Simulation summary

zinc-blende InP [F-43m], Ga on P's site, net spin 0 μB at charge +4 and 1 μB at charge +3, in a metastable form at charge +3; DD-r2SCAN (remark: it has rearranged away from the named sites; one charge is never the lowest (negative U); such barriers missed their lab check, and real ones can be far lower); classical hole-capture energy barrier from the crossing of the configuration-coordinate curves, initial charge +3: 0.00 eV; Marcus hole-capture barrier, q = +3: 0.00 eV
adsorbate-free Rh (111) facet, C atom (in CH3Zn; bonded to 3 H and Zn) of reacted ZnMe2 (split into CH3Zn (on Rh) and CH3 (on Rh)), adsorbed at a surface density of 1.01 × 10¹⁴ per cm²; r2SCAN on r2SCAN+rVV10 geometries (remark: other products may be lower); Bader effective charge of carbon in the ground state: -0.40 e
freestanding Hf0.5Zr0.5O2 membrane with (100) faces and 6 cation layers, derived from the monoclinic P21/c polymorph, Hf/Zr in alternate layers, double-sided adsorption, 2 HCl per side, cell area 27 Å²; PBEsol on r2SCAN+rVV10 geometries (remark: not checked against measurements); surface energy per unit area (mean of both faces, relative to the crystal and free HCl at 0 K): -0.19 J/m²; total energy referenced to the bulk monoclinic (P21/c) crystal and isolated HCl molecules at T = 0 K: -54.9 meV per cation; total-energy change on adsorption per HCl added to the pristine slab (negative if stabilizing): -1.618 eV
MoO2(HBr)(NH)Br adsorbed on Mo/N-terminated β-Mo2N(001); r2SCAN+rVV10//rev-vdW-DF2 (remark: the same calculation in rev-vdW-DF2 missed its lab check; some starts fell apart, so it may be short-lived); ΔEf (vs. Mo(s), HBr(g), NH3(g), H2O(g), H2(g)): -5.33 eV